DFT results

* alpha-quartz silicon dioxide [P3₂21], F-F pair (F_O–F_O), charge +1, spin 1/2, about C1 symmetry, nucleus: O with 2 Si at 1.59 to 1.63 Å, 1.59 Å from the atom with the most spin, the higher in isotropic coupling's size of 2 such: r2SCAN on HSE06 geometries (remark: this charge is never the stable one; in a test radical the isotropic part was over 25% off the all-electron value) ¹⁷O Fermi contact term -52.6 MHz, anisotropic ¹⁷O hyperfine coupling constant b (A∥ = a + 2b) -14.4 MHz
* monoclinic hafnium dioxide [P2₁/c], interstitial W, charge -1, spin 1/2, about C1 symmetry, nucleus: O with 4 Hf at 2.15 to 2.26 Å, 3.03 Å from the atom with the most spin: DD-PBE0 on HSE06 geometries ¹⁷O Fermi contact term -43.3 MHz, anisotropic ¹⁷O hyperfine coupling constant b (A∥ = a + 2b) -6.67 MHz, ¹⁷O quadrupole coupling constant -0.62 MHz, spin-up minus spin-down electron count in the atom's Voronoi cell 0.070 electrons